Simulation summary

r2SCAN+rVV10 predicts that TiTe4 (P4/mcc) has an elastic constant (C11) of 86.0 GPa, an elastic constant (C12) of 22.2 GPa, an elastic constant (C13) of 9.3 GPa, an elastic constant (C33) of 61.2 GPa, an elastic constant (C44) of 14.6 GPa and an elastic constant (C66) of 33.1 GPa.